Ga2GeSiO7 (Cm) was studied in SevenNet-0 (machine-learned potential), where its minimum optical phonon frequency ω_min at the Γ point (imaginary modes negative) equals 24.99 1/cm.
A sheet of PtTe2 (+4% biaxial strain in its plane) was studied in optB88-vdW, where its minimum optical phonon frequency ω_min at the Γ point (imaginary modes negative) equals 116.4 1/cm.
B20 CoGe (P213) (at 8 GPa) was studied in PBEsol, where its minimum optical phonon frequency ω_min at the Γ point (imaginary modes negative) equals 152.3 1/cm.
tantalum pentoxide (Cmmm) (+3% uniaxial strain along [100], other dimensions held) was studied in PET-OMAD-S (machine-learned potential), where its minimum optical phonon frequency ω_min at the Γ point (imaginary modes negative) equals -66.72 1/cm.
Within PET-OMAD-S (machine-learned potential), titanium monosulfide (P-6m2) (+1% uniaxial strain along [0001]) is found to have a minimum optical phonon frequency ω_min at the Γ point (imaginary modes negative) of 352.7 1/cm.
rutile titanium dioxide (+1.5% biaxial strain in the (100) plane) was studied in PBE, where its minimum optical phonon frequency ω_min at the Γ point (imaginary modes negative) equals -150.2 1/cm.
Within PBE, SnSi3O8 (Immm) is found to have a minimum optical phonon frequency ω_min at the Γ point (imaginary modes negative) of -125.2 1/cm and an average electronic part of the relative permittivity of 3.755.
Within PBE, CeB6 (Pm-3m) is found to have a minimum optical phonon frequency ω_min at the Γ point (imaginary modes negative) of 173.0 1/cm.
Fe3CdSn (R3m) was studied in PET-OMat-S (machine-learned potential), where its minimum optical phonon frequency ω_min at the Γ point (imaginary modes negative) equals 67.25 1/cm.
TaW2MoSe8 (Pmm2) was studied in GFN1-xTB (tight binding), where its minimum optical phonon frequency ω_min at the Γ point (imaginary modes negative) equals 18.77 1/cm.
Within MACE-MPA-0 (machine-learned potential), Mo3Ni (Pm-3m) is found to have a minimum optical phonon frequency ω_min at the Γ point (imaginary modes negative) of 119.5 1/cm.
MgGa2GeN4 (I-4) (-0.75% biaxial strain in the (001) plane) was studied in PBEsol, where its minimum optical phonon frequency ω_min at the Γ point (imaginary modes negative) equals 197.4 1/cm.
Within PET-OMat-S (machine-learned potential), MnFePtNi (P4mm) is found to have a minimum optical phonon frequency ω_min at the Γ point (imaginary modes negative) of 100.5 1/cm.
Ba2SbI (P4/mmm) (+2.4% biaxial strain in the (001) plane) was studied in PBE, where its minimum optical phonon frequency ω_min at the Γ point (imaginary modes negative) equals 34.04 1/cm.
YGaN2 (R-3m) was studied in r2SCAN, where its minimum optical phonon frequency ω_min at the Γ point (imaginary modes negative) equals 84.43 1/cm, its average electronic part of the relative permittivity equals 8.072 and its n∞ (orientational average) equals 2.841.
Within SevenNet-l3i5 (machine-learned potential), chalcopyrite copper indium diselenide (at 1 GPa) is found to have a minimum optical phonon frequency ω_min at the Γ point (imaginary modes negative) of 51.65 1/cm.